First-principles data

r2SCAN predicts that AgCd2AlS4 (P-6m2, hexagonal) has a heat of formation of -0.70 eV per atom.
r2SCAN predicts that CsYSeS (P2_1/m, monoclinic) has a heat of formation of -2.08 eV per atom.
r2SCAN+rVV10 predicts that ZrSiSe (P4/nmm, tetragonal) has a heat of formation of -1.24 eV per atom.
PBEsol gives LiHf3NiPt2AlSn2 (Imm2, orthorhombic) a heat of formation of -0.82 eV per atom.
r2SCAN predicts that InAlGeO5 (Pbam, orthorhombic) has a heat of formation of -2.26 eV per atom.
HSE06 gives Se6S (C2) a heat of formation of 0.01 eV per atom.
r2SCAN predicts that Ta4MoCN4 (C2, monoclinic) has a heat of formation of -1.08 eV per atom.
r2SCAN predicts that ReIr2 (Pnma, orthorhombic) has a heat of formation of -0.22 eV per atom.
r2SCAN+rVV10 predicts that ordered AgBiSe0.5S1.5 (Imm2, orthorhombic) has a heat of formation of -0.29 eV per atom.
r2SCAN predicts that ZnBeS2 (Pmc2_1, orthorhombic) has a heat of formation of -1.08 eV per atom.
r2SCAN predicts that calcium ferrite-type MgAl2O4 (Pnma, orthorhombic) has a heat of formation of -3.16 eV per atom. In experiments on MgAl2O4 (cubic, Fd-3m), the formation enthalpy is -2315 kJ/mol.
r2SCAN predicts that CsNi30Be16As2 (P4/mmm, tetragonal) has a heat of formation of -0.32 eV per atom.
r2SCAN+rVV10 gives cubic perovskite CsCdF3 a heat of formation of -2.78 eV per atom.
r2SCAN gives ZnPt2Ru3O12 (Cmm2) a heat of formation of -1.01 eV per atom.
r2SCAN predicts that Ti5Si2Te2 (Cmce) has a heat of formation of -0.78 eV per atom.
r2SCAN gives Ir6InSn2B3 (Pmma) a heat of formation of -0.05 eV per atom.